DFT results

crystal	case	theory	minimum W–O_carboxyl bond distance [Å]	d_max(W–O_carboxyl) [Å]	W–ligand alcohol OH bond length [Å]	W–O_oxo distance [Å]	bond distance between tungsten and the hydroxyl oxygen [Å]	W–O_w bond distance [Å]
aqueous [WO(C6H6O7)(OH)(H2O)] complex	distorted octahedral, doublet, ligand bound by 1 alcohol OH and 2 carboxyl O, protonated at carboxyl O and coordinated alcohol O; ligand, in any protonation state: citrate	B3LYP-D4/C-PCM with no outer waters	1.999	2.071	2.341	1.714	1.940	2.110